DFT results

At the DFT (LDA) level, a Ga atom occupying an Al lattice site (GaAl) in tetragonal YZn<sub>2</sub>Al<sub>2</sub> (space group #139) (1 in 10) (remark: doubtful: it includes the strain energy of another functional's geometry) shows a substitution energy of -0.03 eV.